Computed values

According to r²SCAN+rVV10//rev-vdW-DF2, the reaction WBr5(gas) + 5/2 HCOOH(gas) ⟶ W(solid) + 5/2 CO2(gas) + 5 HBr(gas) (remark: this method missed its lab check, putting depositions too far uphill) has an electronic reaction energy ΔEr of 1.17 eV, a reaction free energy ΔG(T = 200 °C, pi = 1 bar for each gas) of -1.73 eV, a reaction free energy ΔG(T = 300 °C, pi = 1 bar for each gas) of -2.22 eV and a reaction free energy ΔG(T = 400 °C, pi = 1 bar for each gas) of -2.71 eV.
According to RPBE//rev-vdW-DF2, the reaction Co(tmeda)Cl2(g) + 1/2 Si2H6(g) → Co(s) + CH3N(CH3)CHCHN(CH3)CH3(g) + SiCl2(g) + 5/2 H2(g) (tmeda: tetramethylethylenediamine) (remark: this method missed its lab check, putting depositions too far uphill) has an electronic reaction energy ΔEr of 1.24 eV, a reaction free energy ΔG(T = 200 °C, pi = 1 bar for each gas) of -1.09 eV, a reaction free energy ΔG(T = 300 °C, pi = 1 bar for each gas) of -1.49 eV and a reaction free energy ΔG(T = 400 °C, pi = 1 bar for each gas) of -1.90 eV.
At the optB88-vdW//rev-vdW-DF2 level, the reaction MoOCl4(g) + 4 Al(CH3)3(g) → Mo(s) + 4 Al(CH3)2Cl(g) + CO(g) + 3 CH4(g) (remark: this method missed its lab check, putting depositions too far uphill) shows an electronic reaction energy ΔEr of -3.79 eV, a reaction free energy ΔG(T = 200 °C, pi = 1 bar for each gas) of -5.54 eV, a reaction free energy ΔG(T = 300 °C, pi = 1 bar for each gas) of -5.90 eV and a reaction free energy ΔG(T = 400 °C, pi = 1 bar for each gas) of -6.25 eV.
According to r²SCAN+rVV10//rev-vdW-DF2, the reaction Ru(cod)(CO)3(g) + 9/16 chd(g) → Ru(s) + 0.9062 cod(g) + 15/16 C6H6(g) + 3/2 CO2(g) (chd: 1,3-cyclohexadiene, cod: 1,5-cyclooctadiene) (remark: this method missed its lab check, putting depositions too far uphill) has an electronic reaction energy ΔEr of -1.17 eV, a reaction free energy ΔG(T = 200 °C, pi = 1 bar for each gas) of -2.26 eV, a reaction free energy ΔG(T = 300 °C, pi = 1 bar for each gas) of -2.48 eV and a reaction free energy ΔG(T = 400 °C, pi = 1 bar for each gas) of -2.70 eV.
At the optB88-vdW//rev-vdW-DF2 level, the reaction NiCp(NO)(g) + 6/5 SiH3Cl(g) → NiSi(s) + 4/5 CpH(g) + 1/5 SiCl2(g) + CO(g) + 4/5 HCl(g) + NH3(g) (remark: this method missed its lab check, putting depositions too far uphill) shows an electronic reaction energy ΔEr of -1.86 eV, a reaction free energy ΔG(T = 200 °C, pi = 1 bar for each gas) of -2.83 eV, a reaction free energy ΔG(T = 300 °C, pi = 1 bar for each gas) of -3.06 eV and a reaction free energy ΔG(T = 400 °C, pi = 1 bar for each gas) of -3.29 eV.
At the optB88-vdW//rev-vdW-DF2 level, the reaction Cu(hfac)2(g) + 21/4 O3(g) → Cu(s) + 5/2 CF4(g) + 7/4 CO2(g) + 23/4 CO(g) + 21/4 O2(g) + 2 HF(g) (hfac: hexafluoroacetylacetonate) (remark: this method missed its lab check, putting depositions too far uphill) shows an electronic reaction energy ΔEr of -15.07 eV, a reaction free energy ΔG(T = 200 °C, pi = 1 bar for each gas) of -23.67 eV, a reaction free energy ΔG(T = 300 °C, pi = 1 bar for each gas) of -25.35 eV and a reaction free energy ΔG(T = 400 °C, pi = 1 bar for each gas) of -27.00 eV.